Within GFN1-xTB (tight binding), SiGe in Pm is found to have a theoretical energy gap between occupied and unoccupied states of 0.085 eV. A neutral Sn-on-Se antisite in Sn2GeSeTe2 in P3m1 (24-atom cell) was studied in r2SCAN, where its theoretical energy gap between occupied and unoccupied states equals 0.000 eV. Within PBE+D3, laitakarite (Bi4Se3) is found to have a theoretical energy gap between occupied and unoccupied states of 0.045 eV. Within HSE06, substitutional silicon (Si_C) in a sheet of C (substituted fraction x = 1/32) is found to have a theoretical energy gap between occupied and unoccupied states of 0.163 eV.